Calculated properties

Q: What does PBEsol give for N randomly substituted for C in WC [No. 187] (c = 2.9/100 per lattice site, or 6% relative to C sites only)?
A: The density is 15.9 g/cm^3 and the volume change relative to the perfect crystal with the same number of lattice sites (uncertainty at least 0.5 percentage points) is -0.2 %.

Task: estimate the r2SCAN+rVV10 result for Y,Ce-codoped polar orthorhombic (Pca2_1) Hf0.5Zr0.5O2 with Y on 12.5% and Ce on 6.25% of the cation sites and compensating vacancies on 3.12% of the O sites (zero stress, one Hf13Zr13Y4Ce2O62 special quasirandom structure (SQS)) (remark: the polar phase is strongly distorted; a more distorted form of the stress-free polar phase is lower).
Answer: density 7.719 g/cm^3 and effective polar phonon frequency ω_eff 264 1/cm

Task: estimate the r2SCAN+rVV10 result for wurtzite Al0.67Sc0.33N with 16.7% Ga on the cation sublattice ((0001) film, +1% epitaxial strain, one Al24Sc16Ga8N48 SQS supercell).
Answer: density 3.816 g/cm^3, effective polar phonon frequency perpendicular to c 584 1/cm and effective polar phonon frequency (∥ c) 463 1/cm

Task: estimate the PBEsol result for randomly placed Lu atoms on Al sites in Al3Lu [Pm-3m] (5.8 per 100 lattice sites, or 8% of the Al sites).
Answer: density 6.36 g/cm^3 and volume change relative to the perfect crystal with the same number of lattice sites (uncertainty at least 0.5 percentage points) 4.8 %

Q: What does rev-vdW-DF2 give for solid Co(tBu-amd)2 (molecular crystal, space group Aea2, 2 formula units per primitive cell)?
A: The density is 1.166 g/cm^3, the shortest lattice parameter is 11.380 Å, the second largest of the lattice parameters a, b and c is 13.498 Å, the longest cell axis length is 14.742 Å and the wavenumber of the lowest-lying optical phonon at the Brillouin zone center is 36 1/cm.

Task: estimate the r2SCAN+rVV10 result for wurtzite AlN with Zn on 12.5% of the cation sites and Zr on 12.5% of the cation sites (stress-free, one quasi-random Al36Zn6Zr6N48 cell).
Answer: density 4.020 g/cm^3, effective polar phonon frequency perpendicular to c 604 1/cm and effective polar phonon frequency (∥ c) 464 1/cm

Q: What does r2SCAN give for amorphous Ti35Al15N50 (remark: not checked against measurements; a learned potential made the glass)?
A: The density is 4.16 g/cm³ and the rough bulk modulus is 170 GPa.

Q: What does r2SCAN+rVV10 give for monoclinic (P21/c) HfO2 with Ca on 9.38% of the cation sites and compensating vacancies on 4.69% of the O sites (stress-free, one quasi-random Hf29Ca3O61 cell)?
A: The density is 9.348 g/cm^3 and the effective polar phonon frequency ω_eff is 340 1/cm.

Q: What does r2SCAN+rVV10 give for Y-doped monoclinic Hf0.5Zr0.5O2 (P21/c) with Y on 6.25% of cation sites and charge-compensating vacancies on 1.56% of O sites (film constrained in plane to the (111) net of the polar phase, biaxially strained by +3%, own lowest-energy orientation, alloy modeled by one Hf15Zr15Y2O63 SQS)?
A: The density is 7.892 g/cm^3 and the effective polar phonon frequency ω_eff is 334 1/cm.

Task: estimate the r2SCAN+rVV10 result for monoclinic ZrO2, space group P21/c, with La on 12.5% and Nb on 12.5% of cation sites (zero stress, one Zr24La4Nb4O64 special quasirandom structure (SQS)).
Answer: density 5.995 g/cm^3 and effective polar phonon frequency ω_eff 313 1/cm

Task: estimate the r2SCAN+rVV10 result for monoclinic HfO2 (space group P21/c) with 75% Zr on the cation sublattice, the dopants stacked plane by plane in adjacent cation planes perpendicular to the c axis of the polar phase (Zr24Hf8O64 periodic cell, no epitaxial constraint, relaxed lattice).
Answer: density 6.915 g/cm^3 and effective polar phonon frequency ω_eff 349 1/cm

Task: estimate the r2SCAN+rVV10 result for Hf0.5Zr0.5O2:(In,Ta) in the polar Pca2₁ phase, on 12.5% and 12.5% of cation sites respectively (zero stress, one Hf12Zr12In4Ta4O64 special quasirandom structure (SQS)).
Answer: density 8.461 g/cm^3 and effective polar phonon frequency ω_eff 303 1/cm

Q: What does r2SCAN+rVV10 give for Pca2₁ ZrO2 with 6.25% Sr on cation sites, compensated by vacancies on 3.12% of O sites ((001) film, 0% epitaxial strain, one Zr30Sr2O62 SQS supercell)?
A: The density is 5.885 g/cm^3 and the effective polar phonon frequency ω_eff is 293 1/cm.

Task: estimate the r2SCAN result for amorphous-phase W50Si20N30 (nonmagnetic calculation) (remark: not checked against measurements; a learned potential made the glass).
Answer: density 13.04 g/cm^3 and density of states at the Fermi level 0.35 states/(eV atom)

Q: What does r2SCAN+rVV10 give for Pca2₁ ZrO2 with 3.12% Sr on cation sites, compensated by vacancies on 1.56% of O sites ((001) film, +3% epitaxial strain, one Zr31SrO63 SQS supercell)?
A: The density is 5.711 g/cm^3 and the effective polar phonon frequency ω_eff is 267 1/cm.

Q: What does r2SCAN+rVV10 give for wurtzite GaN with 4.17% Lu on the cation sublattice (zero stress, one Ga46Lu2N48 special quasirandom structure (SQS))?
A: The density is 6.363 g/cm^3, the effective polar phonon frequency perpendicular to c is 551 1/cm and the effective polar phonon frequency (∥ c) is 524 1/cm.

Q: What does rev-vdW-DF2 give for solid Hf(C8H13O3)4 (C8H13O3 has SMILES CC([O-])=CC(=O)OC(C)(C)C) (molecular crystal, space group I41/a, 2 formula units per primitive cell, hypothetical packing copied from the Zr analogue)?
A: The density is 1.506 g/cm^3, the lattice constant a is 18.320 Å, the lattice constant c is 10.609 Å and the wavenumber of the lowest-lying optical phonon at the Brillouin zone center is 23 1/cm.

Task: estimate the r2SCAN+rVV10 result for wurtzite AlN with Be on 12.5% of the cation sites and Sn on 12.5% of the cation sites (stress-free, one quasi-random Al36Be6Sn6N48 cell).
Answer: density 3.940 g/cm^3, effective polar phonon frequency perpendicular to c 604 1/cm and effective polar phonon frequency (∥ c) 564 1/cm

Task: estimate the r2SCAN+rVV10 result for ZrO2:Ce (6.25 cat%) in the monoclinic P21/c phase (zero stress, one Zr30Ce2O64 special quasirandom structure (SQS)).
Answer: density 5.903 g/cm^3 and effective polar phonon frequency ω_eff 340 1/cm

Q: What does r2SCAN+rVV10 give for monoclinic (P21/c) Hf0.5Zr0.5O2 with Be on 6.25% of the cation sites and compensating vacancies on 3.12% of the O sites (stress-free, one quasi-random Hf15Zr15Be2O62 cell)?
A: The density is 7.570 g/cm^3 and the effective polar phonon frequency ω_eff is 357 1/cm.

Q: What does rev-vdW-DF2 give for the solid phase of BeCl2 (chain structure, space group Ibam, 2 formula units per primitive cell)?
A: The density is 2.026 g/cm^3, the shortest lattice parameter is 5.159 Å, the second largest of the lattice parameters a, b and c is 5.227 Å, the longest cell axis length is 9.717 Å and the wavenumber of the lowest-lying optical phonon at the Brillouin zone center is 77 1/cm.

Task: estimate the PBEsol result for randomly placed C vacancies in TiC [Fm-3m] (5.8 per 100 lattice sites, or 12% of the C sites).
Answer: density 4.89 g/cm^3 and volume change relative to the perfect crystal with the same number of lattice sites (uncertainty at least 0.5 percentage points) 0.1 %

Task: estimate the r2SCAN+rVV10 result for La,Sc-codoped polar orthorhombic (Pca2_1) Hf0.5Zr0.5O2 with La on 3.12% and Sc on 3.12% of the cation sites and compensating vacancies on 1.56% of the O sites (zero stress, one Hf15Zr15LaScO63 special quasirandom structure (SQS)).
Answer: density 8.056 g/cm^3 and effective polar phonon frequency ω_eff 302 1/cm

Task: estimate the r2SCAN+rVV10 result for Mg-doped monoclinic Hf0.5Zr0.5O2 (P21/c) with Mg on 3.12% of cation sites and charge-compensating vacancies on 1.56% of O sites (film constrained in plane to the (001) net of the polar phase, biaxially strained by +3%, own lowest-energy orientation, alloy modeled by one Zr16Hf15MgO63 SQS).
Answer: density 7.624 g/cm^3 and effective polar phonon frequency ω_eff 338 1/cm

Task: estimate the r2SCAN+rVV10 result for tetragonal P42/nmc HfO2 (epitaxially strained to the (111) plane of the polar phase at +1% biaxial strain, in its own lowest-energy orientation).
Answer: density 10.521 g/cm^3 and effective polar phonon frequency ω_eff 119 1/cm

Task: estimate the r2SCAN+rVV10 result for wurtzite AlN alloyed with Zn and Si at 8.33% and 8.33% of the cation sites, respectively (zero stress, one Al40Zn4Si4N48 special quasirandom structure (SQS)).
Answer: density 3.541 g/cm^3, effective polar phonon frequency perpendicular to c 658 1/cm and effective polar phonon frequency (∥ c) 608 1/cm

Task: estimate the rev-vdW-DF2 result for solid Ag(C9H27Si4)(C11H20N2) (C9H27Si4 has SMILES C[Si](C)(C)[Si-]([Si](C)(C)C)[Si](C)(C)C, C11H20N2 has SMILES CC(C)(C)n1[c-][n+](C(C)(C)C)cc1) (P21/c molecular crystal with 4 formula units in the primitive unit cell).
Answer: density 1.231 g/cm^3 and lattice parameter along the unique axis 16.524 Å

Q: What does r2SCAN+rVV10 give for polar orthorhombic (Pca21) HfO2 with Ca on 3.12% of the cation sites and compensating vacancies on 1.56% of the O sites ((001) film at 0% biaxial strain, one quasi-random Hf31CaO63 cell)?
A: The density is 10.263 g/cm^3 and the effective polar phonon frequency ω_eff is 308 1/cm.

Q: What does r2SCAN+rVV10 give for tetragonal (P42/nmc) ZrO2 with Sc on 6.25% of the cation sites and compensating vacancies on 1.56% of the O sites (clamped to the polar phase's (001) plane at 0% biaxial strain, in its own lowest orientation, one quasi-random Zr30Sc2O63 cell)?
A: The density is 5.895 g/cm^3 and the effective polar phonon frequency ω_eff is 206 1/cm.

Task: estimate the r2SCAN+rVV10 result for wurtzite GaN alloyed with Mg and Ta at 33.3% and 16.7% of the cation sites, respectively (zero stress, one Ga24Mg16Ta8N48 special quasirandom structure (SQS)).
Answer: density 5.911 g/cm^3, effective polar phonon frequency perpendicular to c 519 1/cm and effective polar phonon frequency (∥ c) 471 1/cm

Q: What does r2SCAN+rVV10 give for wurtzite GaN alloyed with Mg and Si at 25% and 25% of the cation sites, respectively (zero stress, one Ga24Mg12Si12N48 special quasirandom structure (SQS))?
A: The density is 4.677 g/cm^3, the effective polar phonon frequency perpendicular to c is 570 1/cm and the effective polar phonon frequency (∥ c) is 552 1/cm.

Q: What does r2SCAN+rVV10 give for HfO2 in the tetragonal P42/nmc structure with Ni replacing 6.25% of the cations, charge-balanced by vacancies on 3.12% of the O sites (zero stress, one Hf30Ni2O62 special quasirandom structure (SQS)) (remark: the tetragonal cell is distorted, and is tetragonal only on average)?
A: The density is 10.236 g/cm^3 and the effective polar phonon frequency ω_eff is 239 1/cm.